Simulation summary

Compound & Space group & Method & Result \\
\hline
Rb4PtO2 & R-3m & r²SCAN+rVV10 & dNN(Pt–O) 2.07 Å; dNN(Rb–O) 2.66 Å \\
Ag1 Al1 Zn2 & R-3m & r2SCAN & dNN(Zn–Al) 2.71 Å; dNN(Ag–Zn) 2.74 Å \\
Ag1 Ba1 Ga2 Zn1 & I-4m2 & r2SCAN & nearest-neighbour spacing d(Ga–Ga) 2.60 Å; dNN(Ag–Ga) 2.67 Å; dNN(Zn–Ga) 2.67 Å; dNN(Ba–Ag) 3.50 Å \\
Mo5 Ta1 & C2/m & r2SCAN & nearest-neighbour spacing d(Mo–Mo) 2.70 Å; dNN(Ta–Mo) 2.77 Å \\
ordered TiTa1.5Nb0.5 & P21/m & r2SCAN & dNN(Ti–Nb) 2.80 Å; dNN(Ti–Ta) 2.81 Å; nearest-neighbour spacing d(Ta–Ta) 2.82 Å \\
Co3 Ga9 Y2 & Cmcm & r2SCAN & dNN(Co–Ga) 2.48 Å; dNN(Y–Ga) 2.95 Å \\
As1 La3 O7 & Cmcm & r2SCAN & dNN(As–O) 1.85 Å; dNN(La–O) 2.32 Å \\
Ag2 Ba3 In3 & Cmcm & r2SCAN & dNN(Ag–In) 2.90 Å; dNN(Ba–Ag) 3.44 Å; dNN(Ba–In) 3.46 Å \\
H8 Rb3 Re1 & I-42m & r2SCAN & dNN(Re–H) 1.70 Å; dNN(Rb–H) 2.76 Å \\
Ag5 F6 K1 & C2/m & r2SCAN & dNN(Ag–F) 2.26 Å; dNN(K–F) 2.55 Å \\
K3La2ErSe6 & C2/m & r²SCAN+rVV10 & dNN(Er–Se) 2.87 Å; dNN(La–Se) 3.01 Å; dNN(K–Se) 3.27 Å \\
Cs1 F6 Pb1 Sc1 & P312 & r2SCAN & dNN(Sc–F) 2.03 Å; dNN(Pb–F) 2.45 Å; dNN(Cs–F) 3.04 Å \\
Dy3 Fe1 O6 & Cmc21 & r²SCAN+U & dNN(Fe–O) 1.88 Å; dNN(Dy–O) 2.20 Å \\
Mn1 Nb1 Te5 & P21/m & r²SCAN+rVV10 & dNN(Mn–Te) 2.71 Å; nearest-neighbour spacing d(Te–Te) 2.80 Å; dNN(Nb–Te) 2.85 Å \\
Ca1 Ga2 I6 & R3 & r²SCAN+rVV10 & nearest-neighbour spacing d(Ga–Ga) 2.38 Å; dNN(Ga–I) 2.61 Å; dNN(Ca–I) 3.17 Å \\
C11H14O5 & P21 & r²SCAN+rVV10 & dNN(H–O) 0.97 Å; dNN(C–H) 1.08 Å; dNN(C–O) 1.22 Å; nearest-neighbour spacing d(C–C) 1.39 Å \\
Fe2 P2 Ra1 & I4/mmm & r2SCAN & dNN(Fe–P) 2.32 Å; dNN(Ra–P) 3.45 Å \\
Mg1 Sn3 & P63/mmc & r2SCAN & nearest-neighbour spacing d(Sn–Sn) 3.23 Å; dNN(Mg–Sn) 3.26 Å \\
Tb2O3 & C2/m & r2SCAN & dNN(Tb–O) 2.20 Å \\
Cd1 O6 Pb1 Se2 & R-3 & r2SCAN & dNN(Se–O) 1.71 Å; dNN(Cd–O) 2.34 Å; dNN(Pb–O) 2.65 Å \\
Hf2TaB6 & P6/mmm & r2SCAN & nearest-neighbour spacing d(B–B) 1.79 Å; dNN(Ta–B) 2.47 Å; dNN(Hf–B) 2.49 Å \\
MgZrMoO6 & P42nm & r2SCAN & dNN(Mo–O) 1.90 Å; dNN(Zr–O) 2.07 Å; dNN(Mg–O) 2.08 Å \\
La4 N2 Te3 & C2/m & r²SCAN+rVV10 & dNN(La–N) 2.20 Å; dNN(La–Te) 3.19 Å \\
Cs1 Rb1 S1 & P4/nmm & r²SCAN+rVV10 & dNN(Rb–S) 3.35 Å; dNN(Cs–S) 3.48 Å \\